Computed values

Task: estimate the r2SCAN result for wurtzite-derived Mg$_{2}$PN$_{3}$.
Answer: bulk modulus 162 GPa

Q: What does r2SCAN give for NaTaPd$_{6}$ (space group Pmmn)?
A: The bulk modulus is 139 GPa.

Task: estimate the r2SCAN result for Sc4AsTe4 (space group I4/m).
Answer: bulk modulus 52 GPa

Q: What does r2SCAN give for Sc3IrO6 (space group R-3)?
A: The bulk modulus is 197 GPa.

Task: estimate the r2SCAN result for hexagonal perovskite Ba$_{5}$Ta$_{4}$O$_{15}$.
Answer: bulk modulus 128 GPa

Task: estimate the r2SCAN result for Li$_{8}$Al$_{8}$TiO$_{18}$ (space group C2/m).
Answer: bulk modulus 144 GPa

Task: estimate the r2SCAN+U+rVV10 result for CuPdSi$_{2}$O$_{6}$ (space group Pmma).
Answer: bulk modulus 55 GPa

Q: What does r2SCAN give for Zr$_{3}$TaN$_{4}$ (space group Pm$\bar{3}$m)?
A: The bulk modulus is 283 GPa.